r2SCAN-D4/SMD//B3LYP-D4 predicts that the aqueous reaction SiF3(SiH3) + H2O → SiF3(OH) + SiH4 (undissociated molecules at 1 mol/L in pure water, no explicit solvent) (remark: checked against only a few measurements) has a Gibbs energy of reaction at 25 °C of -118.1 kJ/mol. PBEsol + Boltzmann transport with a constant relaxation time predicts that Ni2AuSn4 in R-3m (r2SCAN-relaxed structure) (remark: the same calculation in r2SCAN missed its lab check on Hall coefficients for a constant mean free path; the mean Hall coefficient's sign depends on the scattering that is assumed; so anisotropic that a polycrystal's value can lie far from the mean) has an ordinary weak-field Hall coefficient at 295 K (negative if electron-like) (field along a) of 1.19 ×10⁻¹⁰ m³/C, an ordinary weak-field Hall coefficient at 295 K (negative if electron-like) (field along c) of 0.350 ×10⁻¹⁰ m³/C and an ordinary weak-field Hall coefficient at 295 K (negative if electron-like) (averaged over directions) of 0.908 ×10⁻¹⁰ m³/C. DFT-r2SCAN gives bcc Mo Σ5 (210)[001] symmetrical tilt grain boundary with F impurity (A = 0.89 nm² per solute) (remark: this method missed its lab check) a segregation energy from a substitutional site in bulk Mo (negative if bound) (most stable site) of -2.69 eV. harmonic transition-state theory on RPBE//rev-vdW-DF2 gives the bond-breaking step that turns adsorbed SiCl3F into adsorbed SiCl3 plus fluorine adatom on Ni/Si-terminated NiSi(111) (remark: the path may rise further; only an estimate, as no saddle converged; the reactant is unbound in this method, so this means little) a log10 of the forward rate constant in s⁻¹ (200 °C) of -1.9, a log10 of the forward rate constant in s⁻¹ (300 °C) of 0.6 and a log10 of the forward rate constant in s⁻¹ (400 °C) of 2.4. r2SCAN-D4//ωB97X-D3(BJ) predicts that the gas-phase dissociative ionization e⁻ + CoCp(CO)(N2) → CoCp(N2)⁺ + CO + 2 e⁻ (remark: not checked against measurements; a ground state's spin is unsure) has a thermochemical threshold energy at 0 K of 8.98 eV. B2GP-PLYP-D3(BJ)//ωB97X-D3(BJ) gives the removal of one fluorine atom from an isolated TiF4(PH3) molecule to leave TiF3(PH3) (remark: not checked against measurements) a bond dissociation energy at 0 K of 5.47 eV. DFT-r2SCAN gives indium monophosphide in F-43m (pure shear stress on the (001) plane in the [110] direction) (remark: not checked against measurements) an engineering shear strain at the peak stress of 31.5 %. LAK + Boltzmann transport with a constant mean free path predicts that CaPdIn in Pnma (DFT-r2SCAN optimised structure, b_0 < a_0 < c_0) (remark: not checked against measurements) has a transverse orbital magnetoresistance Δρ/ρ (averaged over three axes, with field times mean free path at 100 T nm) of 3.3 %, a transverse orbital magnetoresistance Δρ/ρ (averaged over three axes, with field times mean free path at 1000 T nm) of 68 %, a longitudinal orbital magnetoresistance Δρ/ρ (averaged over three axes, with field times mean free path at 100 T nm) of 1.7 % and a longitudinal orbital magnetoresistance Δρ/ρ (averaged over three axes, with field times mean free path at 1000 T nm) of 25 %.